| crystal | system | method | remark | log10 of the rate constant of the reaction from the adsorbed state in s⁻¹ (250 °C) |
|---|---|---|---|---|
| OH-terminated amorphous HfO₂ (6.7 OH nm⁻²) | reaction O-[C6H15Si]* + Hf(NMe2)4 → O-Hf(NMe2)3* + [C6H15Si]NMe2 (Hf(NMe2)4 = tetrakis(dimethylamido)hafnium) at a full inhibitor layer of butyl(dimethylamino)dimethylsilane (bound by SiMe2(nBu)(NMe2) + H* → SiC6H15* + C2H7N; 2.5 per nm²), less one molecule per cell,, surface cell area 1.19 nm², p = 10 Pa | transition-state theory on ωB97M-V//r2SCAN+rVV10 | not checked against measurements; from a constrained structure, not a true saddle; one patch of a glass that a learned potential made; with estimated vibrations | -4.6 |
| OH-terminated amorphous SiO₂ (4.1 OH nm⁻²) | reaction O-H* + Ir(MeCp)(chd) → O-Ir(MeCp)(chd·H)* (Ir(MeCp)(chd) = (1,3-cyclohexadiene)(methylcyclopentadienyl)iridium) at a full inhibitor layer of (dimethylamino)trimethylsilane (bound by SiMe3(NMe2) + H* → SiC3H9* + C2H7N; 2.8 per nm²), less one molecule per cell,, surface cell area 1.45 nm², p = 10 Pa | transition-state theory on ωB97M-V//r2SCAN+rVV10 | not checked against measurements; one patch of a glass that a learned potential made; the slab has a lower form; with estimated vibrations | -7.9 |